TaTiN2 in I41/amd, Nb interstitial, ordered alloy by r²SCAN (remark: not checked against measurements; it pushes an atom of Ti off its site) → heat of solution of Nb from bulk niobium 7.95 eV
zincblende boron phosphide in F-43m, H on the P site, 1E20 defects/cm3 of charge +2, H relaxes away from the ideal site, phonon scattering by carriers not included by PBEsol (partly with r²SCAN force constants) + T-matrix and Boltzmann transport (remark: the same calculation in r2SCAN missed its lab check on dopants that give free carriers; from a small supercell, whose images affect the defect strongly) → lattice thermal conductivity at 300 K with defect scattering from the mass difference only 336 W/m·K, κ_lat at 300 K with the defect modeled as a pure force-constant perturbation 116 W/m·K
Y at the coincidence-site interface formed by joining Cu(111) to Ru(0001), 0.72 nm² of interface per solute atom, supercell with 13:12 surface cells, rotation angle 16.1°, in-plane strains in Ru of -2.7% and -2.7% by RPBE (remark: the same calculation in r2SCAN missed its lab check; an idealized interface, with no sites tried inside the Ru; the conductor would break within itself first) → ΔW_sep per solute atom (Rice-Wang), solute on the Ru fracture surface, negative for embrittlement -0.94 eV
amorphous In-Zn oxide (In:Zn = 1:5), Zn atom (with a share of the trapped electrons; neighbours O at 1.95 and 1.97 Å; nearest metal Zn at 2.36 Å; 2.09 Å from the defect) at an O vacancy (charge 0; the missing O was bonded to 1 In and 3 Zn; nearest metals Zn at 1.6 Å, Zn at 2.1 Å, Zn at 2.3 Å, In at 2.6 Å and Zn at 3.3 Å) by r²SCAN ΔSCF (remark: not checked against measurements; a learned potential made the glass) → core-electron binding energy shift ΔCEBE of Zn 2p from the Zn mean in the defect-free film 0.53 eV
wurtzite aluminum nitride, Zn on the Al site, charge state -1 by HSE06 (partly with r²SCAN force constants) + T-matrix (remark: not checked against measurements; the defect's scattering is probably a little low; a charged defect's resonance can depend on the cell's size) → minimum resonant phonon-scattering frequency, sharp or broad, from the phase shifts δ(ω) 4.9 THz
MoP(PF3)4_ads → MoP(PF3)3_ads + PF3_ads on Mo2N(001) (β phase, Mo/N surface termination) by optB88-vdW//rev-vdW-DF2 (remark: this method puts whole depositions too far uphill; a pose with a barely broken bond is lower) → ΔE of reaction with adsorbates at infinite separation -1.15 eV
the gas-phase ligand exchange Ta((CH3)3CN)(N(CH3)2)3 + SiH(CH3)3 → TaH((CH3)3CN)(N(CH3)2)2 + Si(CH3)3(N(CH3)2) by ωB97X-D3(BJ) → ΔSr(T = 298 K, P = 1 bar) 31.9 J/(mol K), zero-point energy correction to the reaction enthalpy -2.3 kJ/mol
the gas-phase protolysis Ga(CH3)3 + CH3SH → Ga(CH3S)(CH3)2 + CH4 by r²SCAN-D4//ωB97X-D3(BJ) → molar reaction enthalpy ΔrH at T = 298 K -115.9 kJ/mol
clean Ru(0001), band of the C-C stretch of CH bonded to two C and Ru (mixed with the bend of CH bonded to two C and Ru; the higher in wavenumber of 2 such; one mode per cell) at the reacting site before the step C5H5* + H* → CpH (earlier: CpH dissociates at a bond to H), cell area 1.0 nm² by rev-vdW-DF2 → average bond length for the stretching mode 1.457 angstrom
initially bare Si0.5Ge0.5(100), with buckled dimers (p(2×2)), after adsorbing 8.2 Cl per nm², 1.23 nm² cell by r²SCAN+rVV10 (remark: a rebuilt layer, which a real surface needn't reach; from a provisional projection; one random arrangement of the alloy) → bond-averaged ICOHP before surface treatment for the surviving backbonds to Ge and Si of a surface Si atom to which the treatment attaches 1 Cl -5.51 eV, average ICOHP of intact back bonds to Ge and Si after modification, for surface Si bonded to 1 added Cl -5.23 eV
polar orthorhombic hafnium oxide in Pca21, Mg on the Hf site, charge -1, spin 1/2, about C1 symmetry, nucleus: O with 1 Mg at 2.11 Å and 2 Hf at 2.24 to 2.26 Å, with the most spin by HSE06 (remark: this charge is never the stable one; the electron may be partly the host's own) → ¹⁷O isotropic hyperfine coupling constant -47.5 MHz, axial component of the ¹⁷O hyperfine tensor, (A∥ − A_iso)/2 -126 MHz, oxygen-17 quadrupole coupling constant (QCC) -14.5 MHz, η 0.07, atomic spin population (Voronoi partitioning) 0.851 electrons, site-projected net spin of s character (PAW sphere) 0.012 electrons
the reaction Ni(CH2CHCH2)2* → Ni(CH2CHCH2)* + CH2CHCH2* on Ni/Si-terminated NiSi(010) (axes b < a < c) by rev-vdW-DF2 (remark: this method puts whole depositions too far uphill) → ΔE of reaction with adsorbates at infinite separation -1.11 eV
copper in Fm-3m, Os diffusion via vacancies, replacing copper, with a copper-site vacancy as its partner by optB86b-vdW on r²SCAN geometries (remark: not checked against measurements) → Em (3D) 1.46 eV, highest transition-state energy among the impurity hops, referenced to the ground-state impurity–vacancy complex 1.46 eV, solute–vacancy binding energy (positive = attractive) 0.03 eV
zincblende boron nitride, Ti on the B site, spin magnetic moments of 1 and 2 μB in charge states 0 and -1, respectively by HSE06 (remark: such energies were too low in their lab check) → optical ionization energy (vertical) for electron detrapping from charge -1 0.84 eV, Eem for hole capture at q = -1 (vertical, if radiative) 4.95 eV
Mg and Ti co-doped wurtzite AlN (8.33% and 8.33% of cation sites, respectively), (0001) film, εxx = εyy = +1%, single SQS cell (Al40Mg4Ti4N48), lowest unconstrained switching pathway found, 48 f.u. switched by PBEsol (remark: not checked against measurements) → ΔEsw (switching barrier) 73.6 meV per formula unit
gaseous NbF3, name: niobium trifluoride by binary-encounter-Bethe (BEB) theory on G0W0 levels//ωB97X-D3(BJ) (remark: not checked against measurements; a ground state's spin is unsure) → electron-impact TICS at 70 eV 7.87 Å², electron-impact TICS at 100 eV 8.23 Å², electron-impact TICS at 200 eV 7.33 Å², electron-impact TICS at 500 eV 4.75 Å², electron-impact TICS at 1000 eV 3.00 Å²